Task: estimate the r2SCAN meta-GGA result for Y4NiGa in P21/m.
Answer: resistivity times mean free path along worst axis 67.0 ×10⁻¹⁶ Ω m²

Q: What does r2SCAN meta-GGA give for Y₂PtAs₂ in P6₃mc?
A: The resistivity times mean free path along worst axis is 70.8 ×10⁻¹⁶ Ω m².

Task: estimate the r2SCAN meta-GGA result for Sr₂InZrO₆ in P2₁/c.
Answer: resistivity times mean free path along worst axis 41.6 ×10⁻¹⁶ Ω m² and spin polarisation of current -100 %

Task: estimate the r2SCAN meta-GGA result for Sr₈CuGa₂ in C2/m.
Answer: resistivity times mean free path along worst axis 81.2 ×10⁻¹⁶ Ω m²

Task: estimate the r2SCAN meta-GGA result for HfTi5N6 in C2/m.
Answer: resistivity times mean free path along worst axis 8.40 ×10⁻¹⁶ Ω m²

Task: estimate the r2SCAN meta-GGA result for RbFeCrS₃ in P2₁/m.
Answer: resistivity times mean free path along worst axis 583 ×10⁻¹⁶ Ω m² and spin polarisation of current -100 %

Q: What does r2SCAN meta-GGA give for Y₅Ga₂Ge in I4/mcm?
A: The resistivity times mean free path along worst axis is 46.0 ×10⁻¹⁶ Ω m².

Task: estimate the r2SCAN meta-GGA result for Mg₇PtGe₂ in P3m1.
Answer: resistivity times mean free path along worst axis 31.6 ×10⁻¹⁶ Ω m²

Q: What does r2SCAN meta-GGA give for LaYGaSn in Amm2?
A: The resistivity times mean free path along worst axis is 165 ×10⁻¹⁶ Ω m².

Q: What does r²SCAN+rVV10 give for TlIn₂PaSe₄ in P2/m?
A: The resistivity times mean free path along worst axis is 101 ×10⁻¹⁶ Ω m² and the spin polarisation of current is -1 %.

Task: estimate the r2SCAN meta-GGA result for CaYZn₃ in Cmcm.
Answer: resistivity times mean free path along worst axis 39.9 ×10⁻¹⁶ Ω m²

Q: What does r2SCAN meta-GGA give for Ca₂Pd₄SbAs₃ in P-4m2?
A: The resistivity times mean free path along worst axis is 19.0 ×10⁻¹⁶ Ω m².

Q: What does r2SCAN meta-GGA give for Pd₂Zn₂In in P4/mbm?
A: The resistivity times mean free path along worst axis is 12.6 ×10⁻¹⁶ Ω m².

Q: What does r2SCAN meta-GGA give for K₃Na₄Hg₄ in Immm?
A: The resistivity times mean free path along worst axis is 72.8 ×10⁻¹⁶ Ω m².

Q: What does r2SCAN meta-GGA give for ZrTa₃V₈ in P3m1?
A: The resistivity times mean free path along worst axis is 17.9 ×10⁻¹⁶ Ω m².

Q: What does r2SCAN meta-GGA give for LaAg₃ in P6₃/mmc?
A: The resistivity times mean free path along worst axis is 17.7 ×10⁻¹⁶ Ω m².